Simulation summary

Compound & Space group & Case & Method & Largest shift of a host atom [Å] \\
\hline
AlGa2N3 & P63mc & F_i⁰ center, 36-atom simulation cell & DFT (PBE) & 0.151 \\